DFT results

MnB<sub>4</sub>O<sub>7</sub> (Cmcm, #63) was studied in HSE06, where its theoretical widest band gap in the vicinity of the Fermi level equals 6.064 eV, its theoretical gap between the highest occupied and lowest unoccupied levels equals 6.064 eV and its maximum spin magnetic moment on a single atom equals 4.604 μB. Li<sub>Zn</sub> in Zn<sub>3</sub>CuNb<sub>2</sub> (P6<sub>3</sub>/mmc, #194) (site fraction 1/18) was studied in N12 (remark: doubtful: it includes the strain energy of another functional's geometry), where its substitutional energy equals 1.02 eV. Pt<sub>Cu</sub> in Cu<sub>2</sub>Au<sub>3</sub> (I4/mmm, #139) (site fraction 1/10) was studied in r2SCAN, where its density of electronic states g(E) within roughly 0.4 eV on either side of the Fermi level equals 0.270 states/eV per atom. Va<sub>Mn</sub><sup>×</sup> (next to 4 Cr and 4 V) in Mn<sub>3</sub>Cr<sub>2</sub>V (P4/mmm, #123) (supercell size: 24 atoms) was studied in SCAN (remark: doubtful: a missing or small moment may come from starting with too little spin, or none), where its density of electronic states g(E) within roughly 0.4 eV on either side of the Fermi level equals 1.105 states/eV per atom.